formula & case & theory & remark & energy change on reactant adsorption (adsorbed minus separated) [eV] & reaction energy from separated reactants to separated products [eV] & E(adsorbed products before desorption) − E(separated reactants) [eV] & desorption energy of the gas-phase product [eV] \\
\hline
low-cristobalite SiO2(101) carrying 4.9 single (Q³) SiOH groups per 100 Å² & reaction O-SnI3* + H2O → O-SnI2(OH)* + HI (co-reactant's ligand exchange; following O-H* + SnI4 → O-SnI3* + HI; the grafted Sn is bonded to one O of the surface), 1.63 nm² cell & HSE06-D3(BJ)//r2SCAN+rVV10 with a CCSD(T) cluster correction & not checked against measurements & -0.70 & 0.70 & 0.28 & 0.42 \\